DFT results

Calculations on a shorted capacitor of polar (Pca21) Hf0.5Zr0.5O2 (001) between Ti-ended TiN(111) electrodes (8 cation planes thick, ordered alloy, rock-salt TiN strained to fit the film, abrupt single-domain model, polarization counted from cubic fluorite, with 1/6 O removed for each outermost cation at its top interface, polarized away from the top interface) with RPBE on r2SCAN+rVV10 geometries (remark: not checked against measurements; the film became distorted at an interface) yield an electric field across the film thickness (negative when opposing the polarisation) of -2.7 MV/cm.